An F atom (bonded to C; F-C 1.31 Å) of intact adsorbed octafluorocyclobutane on pristine β-Si3N4(0001) (adsorption density 0.67 nm⁻²) was studied in HSE06 ΔSCF on r2SCAN+rVV10 geometries (remark: its lab check passed, but had no case like this; the surface is metastable, as it has a lower form; at best metastable, as a reacted form is lower), where its F 1s binding energy (referenced to the vacuum level of the adsorbate-free surface, calibrated to one measured line) equals 694.77 eV.
C on Ge's site next to S on Ge's site in diamond-cubic Ge [Fd-3m] (in its lowest form at each charge) was studied in DD-r2SCAN, where its lowest principal value of the elastic dipole tensor for q = +1, EF = E_VBM (positive = expansive) equals -13.6 eV, its middle principal elastic dipole moment at charge +1, Fermi level at VBM (sign convention: positive expands the crystal) equals -13.6 eV and its highest elastic dipole principal value for the defect with charge +1, Fermi level at the top of the valence band (expansion positive) equals 5.0 eV.
Within HISS, a normal In-O bond in the near-interface region of Al2O3 on cation-terminated In0.5Ga0.5As(001) (0.5 Å into the amorphous Al2O3 from interface 1, the upper cation-terminated (001) face of In0.5Ga0.5As against Al2O3, total charge 0, reaction: among the atoms of In-O + HF, a step that breaks In-O and F-H and forms O-H) (remark: one path at one site in one model; not checked against measurements) is found to have a reaction energy ΔEr (EFS − EIS) of -1.18 eV.
Within r2SCAN, a free-standing (11-20) slab, 0.65 nm thick, of MoP [P-6m2] (4 atomic layers thick, top surface covered by an ordered chlorine overlayer at 5.6 atoms nm⁻², T = 300 K, current ∥ [1-100]) (remark: not checked against measurements; magnetic here, unlike the bulk, perhaps spuriously; functionals differ widely on its moments; the adsorbed atoms are so close that they probably repel and overlap) is found to have a ballistic conductance per unit width G/W of 1.75 G₀/nm, a specific ballistic conductance Gb/A of 0.209 ×10¹⁵ S/m², a bulk-normalized ballistic conductance per area of 0.353, a conductivity relative to bulk at the same constant relaxation time of 0.118, a majority-spin fraction of the ballistic conductance of 47 % and a ballistic conductance normalised by that of the bare film for the same transport direction of 0.676.
Nitrogen on a lattice site in C [Fd-3m] (total magnetic moment 1 μB for q = 0 and 0 μB for q = -1) was studied in r2SCAN (remark: such energies were too low in their lab check), where its vertical emission energy for radiative electron capture at charge state 0 equals 0.05 eV, its vertical excitation energy from the defect level to the CBM, initial charge state -1 equals 0.58 eV, its vertical emission energy for radiative capture of a hole by the defect in charge state -1 equals 3.78 eV and its vertical excitation energy from the VBM to the defect level, initial charge state 0 equals 4.31 eV.
gaseous TiCp(OMe)2 (name: (cyclopentadienyl)dimethoxotitanium) was studied in G0W0@ωB97X-D3(BJ)//ωB97X-D3(BJ) (remark: not checked against measurements), where its binding energy of occupied level 1 counted down from the HOMO, degenerate levels counted once equals 6.8 eV, its binding energy of occupied level 2 counted down from the HOMO, degenerate levels counted once equals 8.9 eV, its binding energy of occupied level 3 counted down from the HOMO, degenerate levels counted once equals 9.2 eV, its binding energy of occupied level 4 counted down from the HOMO, degenerate levels counted once equals 9.9 eV, its binding energy of occupied level 5 counted down from the HOMO, degenerate levels counted once equals 10.3 eV and its binding energy of occupied level 6 counted down from the HOMO, degenerate levels counted once equals 10.8 eV.
Within DD-PBE0, a substitutional chlorine impurity (Cl_O) in an amorphous oxide of In and Ga in the atomic ratio 1:5 (O site, originally CN = 3 with r(O–Ga) = 1.85, 1.90, 1.91 Å, EC − EF = 0, w.r.t. ½Cl2 and ½O2) (remark: a learned potential made the glass; not checked against measurements; one site in one model; includes a lasting rearrangement of the glass) is found to have a ΔEf (charge +1) of 3.96 eV and a ΔEf (charge -1) of 4.14 eV.
The reaction P=O + HCl → P(Cl)-OH of one molecule with one P=O bond in amorphous phosphosilicate with a 1:8 phosphorus-to-silicon atom ratio (represented by Si32P4O74) (at one 1.45 Å bond chosen for a low-energy saddle point, where the P under attack has 4 O neighbours and the O of the double bond has 1 P) was studied in PBE0-D3(BJ) on r2SCAN+rVV10 geometries (remark: the same calculation in r2SCAN+rVV10 missed its lab check on reaction energies; the glass is a bond-switching model), where its product-state energy with the free molecule plus empty glass as the zero of energy (negative = more stable) equals 0.72 eV.
Ge–Ge oxidation by H2SO5(aq) in the Ge(GeH3)(OH)2-GeH3 cluster model of Ge (multi-step oxidation pathway, 3 extra explicit waters, 1 mol L⁻¹ pre-associated etchant) was studied in PBE0-D3(BJ)/SMD//B3LYP-D4 (remark: this method missed its lab check; no saddle was found, so a constrained structure stands in for it), where its ΔG at 25 °C from the separated reactants to the first transition state (Ge–O bond formation with hydrogen transfer) equals 55.0 kJ/mol.
Within r2SCAN, a pair of substitutional rhodium (replacing copper) and interstitial nitrogen atoms in Cu [Fm-3m] (supercell with 108 lattice sites) (remark: not checked against measurements) is found to have an Eb of the most stable configuration found (Eb > 0 for attraction) of 0.118 eV.
a short-circuited Hf(0001)/ZrO2(001)/Hf(0001) capacitor with a polar Pca2_1 film (single-domain film of 8 cation planes, atomically sharp contacts to hcp hafnium strained to match it, polarization with respect to the cubic fluorite phase) was studied in HSE06 band edges on the r2SCAN+rVV10 line-up (remark: this method missed its lab check), where its φBn at the interface where P points from the electrode into the film equals 1.09 eV, its electron barrier height for polarization directed toward the interface equals 0.94 eV, its Schottky barrier for holes ΦBp (P away from the contact) equals 4.44 eV and its hole Schottky barrier height with polarization pointing toward the interface equals 4.59 eV.
An O atom (bonded to 3 Ga; 3.49 Å from the defect) at interstitial H (charge -1; as a hydroxyl; nearest metals Zn at 2.5 Å, Ga at 2.5 Å, Ga at 2.5 Å, Ga at 2.6 Å and Ga at 2.8 Å) in amorphous Ga-Zn-O with Ga:Zn = 5:1 was studied in r2SCAN (remark: such values missed their lab check; a learned potential made the glass; metals trap two of the electrons; includes a lasting rearrangement of the glass), where its ¹⁷O C_Q equals 4.30 MHz and its EFG tensor asymmetry equals 0.61.
A freestanding NW (wire axis ∥ [2-1-10], D = 0.74 nm) of Re [P63/mmc] (8 atoms/cell, 300 K, I ∥ wire axis) was studied in r2SCAN (remark: not checked against measurements; partly reconstructed from the ideal cut), where its ballistic Landauer conductance equals 6.86 G₀, its specific ballistic conductance Gb/A equals 1.25 ×10¹⁵ S/m², its bulk-normalized ballistic conductance per area equals 1.12 and its conductivity relative to bulk at the same constant relaxation time equals 1.14.
P on N's site in free-standing monolayer ZrNCl (β) was studied in r2SCAN+rVV10 (remark: a further charge may be stable), where its stable defect charge q (EF = midgap) equals 0.00 e.
Within transition-state theory on r2SCAN+rVV10 with PBEsol's prefactor, Au/Rh(100), single adatom at a close-packed step (remark: this method missed its lab check on barriers; the program warned about an electronic state; the slab's magnetism may be an artefact) is found to have a step-edge diffusion hop rate per path along the lower side of the step at 25 °C of 650000 s⁻¹, a step-edge diffusion hop rate per path along the lower side of the step at 100 °C of 1.4e+07 s⁻¹, a step-edge diffusion hop rate per path along the lower side of the step at 250 °C of 4.4e+08 s⁻¹ and a step-edge diffusion hop rate per path along the lower side of the step at 400 °C of 3e+09 s⁻¹.
Within optB88-vdW//rev-vdW-DF2, *Co(CH2CHCH2)(CO)3 decomposition to *Co(CH2CHCH2)(CO)2 + *CO over the Si-terminated (111) facet of CoSi2 already covered by 6.1 Co adatoms per nm² (cell cross-section 1.49 nm^2) (remark: the same calculation in rev-vdW-DF2 missed its lab check on clean surfaces' barriers; the barrier may be far too high, as the path may not begin at the reactant's lowest pose) is found to have a transition-state energy referenced to the vapour-phase reactant of -2.19 eV.